DFT results

crystal & symmetry & case & theory & remark & result \\
\hline
HfZrO$_{4}$ & #7 & (C$_{\mathrm{O}}$–H$_{\mathrm{i}}$) defect complex, on the O sublattice with 2 Hf and 1 Zr neighbours, average bond length 2.11 Å, total magnetization 1 μB for q = 0 and 0 μB for q = -1, in a metastable structure at q = -1 & r2SCAN meta-GGA & one charge is never the lowest (negative U); such values missed their lab check & relaxation energy (charge 0, from the geometry of charge -1) 1.03 eV; Huang Rhys factor (charge 0, from the geometry of charge -1) 26; effective phonon energy (charge 0, along the 0/-1 configuration coordinate) 33 meV; relaxation energy (charge -1, from the geometry of charge 0) 1.07 eV; Huang Rhys factor (charge -1, from the geometry of charge 0) 27; effective phonon energy (charge -1, along the 0/-1 configuration coordinate) 33 meV \\
O transfer from adsorbed MoOI$_{3}$ to the Mo/Si-terminated tetragonal MoSi$_{2}$(110) surface to give MoI$_{3}$* and O* & - & - & r²SCAN+rVV10//rev-vdW-DF2 & the same calculation in rev-vdW-DF2 missed its lab check; the barrier may be far too high, as the top wasn't joined to the reactant; no saddle, as the path falls straight to the products & energy of the proposed path's top above the adsorbed reactant 0.49 eV \\
monoclinic HfO$_{2}$ & #14 & (Ca$_{\mathrm{Hf}}$–S$_{\mathrm{O}}$) defect complex, charge -1, spin 1/2, on the O site with 3 Hf at a mean 2.08 Å, about C1 symmetry, nucleus: Ca with 6 O at 2.19 to 2.40 Å and 1 S at 2.90 Å, part of the defect, 2.9 Å from the atom with the most spin & DD-PBE0 on HSE06 geometries & this charge is never the stable one & quadrupole coupling eQVzz/h of ⁴³Ca -3.46 MHz; net spin on the atom (in its Voronoi cell) 0.018 electrons \\
clean AlAs(110) & - & reaction NH3(g) → NH2* + H* (dissociative adsorption; NH2 goes to the Al atom and H to the As atom) at two bonded surface atoms (bare Al and bare As), 1.36 nm² cell & HSE06-D3(BJ)//r²SCAN+rVV10 & its k-points omit Γ, so the gap may be too wide & theoretical gap of the thin slab with its surface states (before the step) 2.20 eV; highest occupied level of the slab (before the step, relative to vacuum) -6.00 eV; lowest unoccupied level of the slab (before the step, relative to vacuum) -3.80 eV; theoretical gap of the thin slab with its surface states (at the transition state) 2.27 eV; theoretical gap of the thin slab with its surface states (with the products adsorbed) 2.30 eV \\